DFT (r2SCAN) gives ZnO (P6_3mc, no. 186) (wurtzite structure, in shear on (10-10) along [-12-10], other stresses relaxed) a distance between the Zn-O neighbours that the load stretches most (at 17.5% shear strain) of 1.980 Å, a distance between the Zn-O neighbours that the load stretches most (at 21% shear strain) of 1.984 Å, a distance between the Zn-O neighbours that the load stretches most (at 24.5% shear strain) of 1.991 Å, a distance between the Zn-O neighbours that the load stretches most (at 26.2% shear strain) of 1.994 Å and a distance between the Zn-O neighbours that the load stretches most (at 28% shear strain) of 1.999 Å.